{"compound": "monoclinic hafnium oxide", "system": "Mo interstitial, overall spin moment 1 μB when the defect charge is +1, 0 μB when it is 0", "method": "HISS", "remark": "the spin is unsure; this method missed its lab check", "trap level Et − Ev (+/0) [eV]": 5.23, "trap depth Ec − Et (+/0) [eV]": 1.35}
{"compound": "SiFI* → SiF* + I* on Ni/Si-terminated NiSi(111)", "method": "rev-vdW-DF2", "remark": "not checked against measurements; the surface itself rearranges; an adsorbate has partly split", "energy change of the surface reaction, each species adsorbed on its own [eV]": -0.70}
{"compound": "reaction of adsorbed TiI4 with adsorbed AlCl3 to give adsorbed AlCl3I and adsorbed TiI3 on Al-terminated γ-TiAl(110)", "method": "optB88-vdW//rev-vdW-DF2", "remark": "the same calculation in rev-vdW-DF2 missed its lab check; an adsorbed state has a lower form, perhaps behind a barrier; DFT didn't follow the whole path", "energy barrier measured from the isolated adsorbed reactants [eV]": 0.12}
{"compound": "hydroxylated α-cristobalite SiO2(101) with 4.9 single silanols per nm²", "system": "reaction O-H* + SiMe3Cl → O-SiMe3* + HCl (first ligand exchange), 1.63 nm² slab cell", "method": "transition-state theory on ωB97M-V//r²SCAN+rVV10", "remark": "r2SCAN+rVV10 missed its lab check on barriers", "log10 of the surface reaction rate constant in s⁻¹, starting from the adsorbed state, at 300 °C": 2.3, "log10 of the surface reaction rate constant in s⁻¹, starting from the adsorbed state, at 400 °C": 3.7}
{"compound": "the third transition state in the aqueous cleavage of the Si-O bond of Si(OSi(OH)3)F2-OSi(OH)3 (a cluster model of SiO2) by water", "system": "3 further explicit waters, in pure water, associative path; at this point: Si-O breaks and H transfer", "method": "B3LYP-D4/C-PCM", "Si(central)–O(leaving) bond length [Å]": 1.941, "imaginary frequency magnitude [cm-1]": 540}
{"compound": "clean Mo(110) surface", "system": "(diethylamino)trimethylsilane adsorbed, supercell area 1.12 nm², p_gas = 10 Pa", "method": "transition-state theory on r²SCAN+rVV10", "common logarithm of the fraction of sites occupied by the intact molecule at equilibrium at 250 °C, disregarding reactions": -3.6}
{"compound": "Ga2O3 (amorphous)", "system": "Ga atom (neighbours O at 1.87, 1.91 and 1.92 Å; H at 2.16 Å; nearest metal Ga at 2.81 Å; 1.84 Å from the defect) with the most spin in its sphere at an O vacancy holding one H (charge 0; as H on metal; the missing O was bonded to 3 Ga; nearest metals Ga at 1.8 Å, Ga at 1.9 Å, Ga at 2.1 Å, Ga at 3.1 Å and Ga at 3.3 Å)", "method": "r²SCAN", "remark": "a learned potential made the glass; this form is never the stable one in HSE06", "s-orbital spin population in the atom's PAW sphere [electrons]": 0.119, "p contribution to the atom's net spin in its projector augmented-wave (PAW) sphere [electrons]": 0.084, "d contribution to the atomic spin moment inside the PAW sphere [electrons]": 0.003}
{"compound": "CHCHCCHC(ads) → CCHCCHC(ads) + H(ads) on the Rh(111) surface", "method": "harmonic transition-state theory on rev-vdW-DF2", "remark": "this method missed its lab check on barriers", "log10 of the forward rate coefficient in s⁻¹ at 200 °C": 6.5, "log10 of the forward rate coefficient in s⁻¹ at 300 °C": 7.7, "log10 of the forward rate coefficient in s⁻¹ at 400 °C": 8.5, "lg(k_rev/s⁻¹) at 300 °C, site-normalised, unit coverages": 9.1}